Simulation summary

| Formula | System | Theory | Remark | log10 of the rate constant from the adsorbed state in s⁻¹ at 250 °C |
|---|---|---|---|---|
| Cl-passivated Si(100)-2×1 with each dimer atom bonded to one Cl | reaction Hf(NEtMe)4 → Hf(NEtMe)3* + NEtMe* (opening one of the surface's Si-Si bonds; Hf(NEtMe)4 = tetrakis(ethylmethylamido)hafnium), 1.18 nm² cell, gas at 10 Pa | transition-state theory on rev-vdW-DF2//r2SCAN+rVV10 | this method missed its lab check on sticking probabilities; a higher saddle may lie on the way; a lower path may exist; an electron probably moves on adsorption; crowded by its periodic images; with estimated vibrations | -22.0 |